DFT results

r2SCAN meta-GGA gives Re on In's site in ZnInGaO4 [R3m] (remark: the spin is unsure) a local magnetic moment on the Re atom in charge state +1, within its PAW sphere of 2.56 μB.